Computed values

Task: estimate the r2SCAN + T-matrix and Boltzmann transport result for the point defect Fe_Si in 3C-CSi in F-43m (charge +1, 1 unpaired electron, no free-carrier scattering, 1e20 defects/cm³) (remark: this method missed its lab check on dopants that give free carriers; leaves out scattering by the defect's spin or reorientation; may not be converged in the phonon mesh).
Answer: κ_lat at room temperature with the defects modeled as pure mass disorder 323 W/(m·K)